With PET-MAD-S 1.6 (machine-learned potential), we obtain for HfGeSi4N8 (I-4, #82) (remark: doubtful: the cell and its end members may not have kept one structure) an energy of mixing ΔE_mix (reference states: GeSi2N4 and HfSi2N4, both in space group I-42d) of 59.29 meV per atom.